We ran ωB97M-V//r2SCAN+rVV10 on the reaction N-WCl4* + NH3 → N-WCl3(NH2)* + HCl (co-reactant's ligand exchange; following N-H* + WCl5 → N-WCl4* + HCl; the grafted W is bonded to one N of the surface; one surface proton has also moved) on β-Si₃N₄(0001) terminated with 6.0 NH₂ and 6.0 NH groups per nm² (1.50 nm² cell) (remark: not checked against measurements) and found that its ΔE_ads before reaction (negative if bound) is -1.00 eV, its energy of reaction between isolated reactants and isolated products is 0.74 eV, its reaction energy at the most stable site found, from separated reactants to separated products is 0.57 eV, its E_rxn with the gaseous product still adsorbed, relative to the separated reactants is 0.25 eV and its ΔE_des of the gaseous product is 0.49 eV.

We ran rev-vdW-DF2 on CH2CHCHCH2O adsorbed on Rh(211) (remark: this method missed its lab check) and found that its ΔE_form with CH₄, H₂O and H₂ gases as the energy reference is 2.77 eV.

When a Co vacancy defect (Vac_Co) in fluorite-type CoSi₂ is calculated with RPBE (remark: not checked against measurements), the one third of the trace of the isotropic elastic dipole tensor, Tr(P)/3 (positive if the defect expands the lattice) is -5.2 eV.

We ran r2SCAN+rVV10 on a Cl atom (bonded to Si, and to Si of the surface) of intact adsorbed SiMeCl3 on bare NiSi(010), in the setting Pnma, whose b is the shortest axis (coverage 0.89 per nm²) (remark: the thin slab distorts; the surface is metastable, as it has a lower form; at best metastable, as a reacted form is lower) and found that its d_Cl-Si is 2.23 Å, its bond length between adsorbate Cl and surface Si is 2.35 Å and its perpendicular height above the outermost heavy atom of the adsorbate-free substrate is 2.1 Å.

When an In atom (neighbours O at 2.02, 2.13, 2.16, 2.18 and 2.20 Å; H at 2.09 Å; nearest metal Zn at 2.88 Å; 2.09 Å from the defect) at an O vacancy holding two H (charge +1; as two H on metals; the missing O was bonded to 1 In, 1 Ga and 1 Zn; nearest metals Zn at 1.7 Å, Ga at 2.0 Å, In at 2.3 Å, Ga at 2.8 Å and Zn at 3.6 Å) in amorphous InGaZnO_x (In/Ga/Zn molar ratio 2/1/1) is calculated with HSE06 on r2SCAN geometries (remark: a learned potential made the glass; the structure isn't a minimum in HSE06; this form is never the stable one in HSE06), the atomic s spin population ρs in the PAW sphere is -0.003 electrons, the p spin population ρp inside the atom's PAW sphere is 0.001 electrons and the spin-up minus spin-down d occupation in the atom's PAW sphere is 0.008 electrons.

When vacancy-compensated Ba-doped Hf₀.₅Zr₀.₅O₂ (monoclinic, P21/c) with 6.25% Ba on cation sites and 3.12% vacancies on O sites (clamped to the polar phase's (111) plane at +2% biaxial strain, in its own lowest orientation, one quasi-random Hf15Zr15Ba2O62 cell) is calculated with PBEsol (remark: not checked against measurements), the calculated E_gap (counting any defect levels) is 3.82 eV.

We ran HSE06 on r2SCAN geometries on an H atom (neighbours Zn at 1.67 Å (which has 3 O), Zn at 1.86 Å (5 O), In at 2.15 Å (4 O); nearest O at 2.46 and 2.50 Å) at interstitial H (charge -1; as H on metal; nearest metals Zn at 1.7 Å, Zn at 1.9 Å, In at 2.2 Å, Zn at 2.7 Å and Ga at 3.5 Å) in amorphous InGaZnO_x (In/Ga/Zn molar ratio 1/1/2) (remark: such values missed their lab check, which had only other elements; a learned potential made the glass; usually not the lowest form at this charge) and found that its ²H quadrupole coupling constant C_Q is 0.045 MHz and its quadrupole asymmetry parameter η is 0.40.

We ran HSE06 on a threefold-coordinated Si atom with one dangling bond and three Si neighbours, near the interface between Al₂O₃ and Si(001) (0.5 Å into the Si from interface 2, the lower (001) face of Si against Al2O3, total charge 0, reaction: Si• + HF → Si-F + H) (remark: one path at one site in one model; the released atom ends up bonded, not free; an end point may not be fully relaxed; the path dips below its end; the products have a lower arrangement; not checked against measurements) and found that its final-state energy relative to the isolated neutral dangling bond and gas-phase HF is -0.37 eV.

We ran LDA on the 8-formula-unit perovskite SrTiO₃ cell containing 2 In in place of Ti and 1 vacant O site (lowest arrangement found, stress-free, space group P1, pseudocubic axes a ≤ b ≤ c, single domain at 0 K and fixed strain) (remark: the same calculation in r2SCAN+rVV10 missed its lab check; the cell is polar, so this may be a frozen ferroelectric's response; omits the quantum motion that keeps real SrTiO3 non-polar) and found that its smallest eigenvalue of the static dielectric tensor is 54.0, its middle eigenvalue of the static dielectric tensor is 94.8 and its largest principal zero-frequency dielectric constant is 100.

We ran harmonic transition-state theory on rev-vdW-DF2 on the reaction Cu(acac)2* → Cu(CH3C(O)CHC(CH2)O)(acac)* + H* on Al-terminated θ-CuAl2(001) precovered with 1.6 acac per nm² (1.83 nm² cell, acac: acetylacetonate) (remark: this method missed its lab check on clean surfaces' barriers; the surface itself rearranges; the layer rearranges into a higher form than its reference, and a lower one may exist; it may split as it lands; may be too fast, as any rise to the separated fragments isn't counted) and found that its log10 of the forward rate constant in s⁻¹ at 200 °C is 2.3, its log10 of the forward rate constant in s⁻¹ at 300 °C is 4.0 and its log10 of the forward rate constant in s⁻¹ at 400 °C is 5.3.

We ran r2SCAN+rVV10 on Be and Ge co-doped wurtzite AlN (12.5% and 12.5% of cation sites, respectively) (stress-free, one quasi-random Al36Be6Ge6N48 cell) (remark: this method missed its lab check) and found that its ε∞ (E ⊥ c) is 4.42 and its electronic contribution-only relative permittivity ε∞,33, 3 ∥ c is 4.63.

We ran transition-state theory on rev-vdW-DF2//r2SCAN+rVV10 on the reaction O-H* + O-MoF5* → (O)2MoF4* + HF (later ligand exchange; following O-H* + MoF6 → O-MoF5* + HF; the grafted Mo is bonded to one O of the surface) on hydroxylated α-Al2O3(0001), with 15.3 bridging OH per nm² (1.37 nm² cell) (remark: r2SCAN+rVV10 missed its lab check on barriers; a higher saddle may lie on the way; a lower path may exist) and found that its log k (base 10, s⁻¹), 100 °C is -6.7, its log k (base 10, s⁻¹), 200 °C is -2.9, its log k (base 10, s⁻¹), 300 °C is -0.4 and its log k (base 10, s⁻¹), 400 °C is 1.4.

We ran LDA on r2SCAN+rVV10 geometries on the 180-degree domain wall lying in (010) in ferroelectric Pca21 Hf₀.₉₁₇Y₀.₀₄₂Nb₀.₀₄₂O₂ (with the tetragonal pattern kept and the polar layers in register, one random arrangement of 216 sites) (remark: not checked against measurements; the walls aren't all flat) and found that its σDW is 415 mJ/m² and its mean barrier for the wall to move one step, held flat (with oxygen staying in its cation tetrahedron) is 96 mJ/m².

We ran vdW-DF2 on trimethyl(pyrrolidino)silane adsorbed on TiN(111), with a full layer of O in the places of the next N, and H on one O in three (coverage 1.08 per nm², reacted: SiC7H18N (with H from the surface, unbound)) (remark: not checked against measurements; an idealized termination; other products may be lower) and found that its E_ads for reactive adsorption from the gas phase (negative if exothermic) is -1.25 eV.

We ran optB88-vdW//r2SCAN+rVV10 on the reaction pyridine → C5H4N* + H* (by C-H scission) on W(110) (clean surface) (1.13 nm² cell) (remark: r2SCAN+rVV10 missed its lab check on barriers) and found that its activation energy from the adsorbed state is 0.75 eV and its ΔETS (vs. separated reactants) is -1.87 eV.

We ran r2SCAN+rVV10 on the reaction O-H* + HfCp(NMe2)3 → O-Hf(C5H5)(NMe2)2* + HNMe2 (HfCp(NMe2)3 = (cyclopentadienyl)tris(dimethylamido)hafnium) at a full inhibitor layer of methanethiol (bound by MeSH + OH* → CH3S* + H2O; 3.3 per nm²), less one molecule per cell, on a-HfO₂ slab with 6.7 surface OH per nm² (1.19 nm² cell) (remark: one patch of a glass that a learned potential made) and found that its reacting H–N bond distance at the saddle point is 1.02 Å, its reacting Hf–O bond distance at the saddle point is 3.30 Å, its reacting O–H bond distance at the saddle point is 2.16 Å and its reacting Hf–N bond distance at the saddle point is 2.29 Å.